DFT results

Calculations on the initial uptake of bis(ethylcyclopentadienyl)ruthenium after the inhibitor butylamine (100 Pa; a layer with a one-molecule gap in each cell wherever it stays) on bare Ru(0001) vs. amorphous Si$_{3}$N$_{4}$ (4.3 nm⁻² NH$_{2}$, 4.3 nm⁻² NH) (under 10 Pa of precursor) with transition-state theory on r2SCAN+rVV10 (no better than guessing on published processes) (remark: this method missed its lab check on sticking probabilities; first steps on ideal surfaces, not a film's selectivity; one patch of a glass that a learned potential made; the slab has a lower form; this approach missed its lab check on selectivity; uptake on Ru(0001) may be too high; uptake on Si3N4 is rough) yield a log10 of the Ru(0001)/Si$_{3}$N$_{4}$ uptake rate ratio at 150 °C of 24.2, a log10 of the Ru(0001)/Si$_{3}$N$_{4}$ uptake rate ratio at 250 °C of 21.1 and a log10 of the Ru(0001)/Si$_{3}$N$_{4}$ uptake rate ratio at 350 °C of 18.1.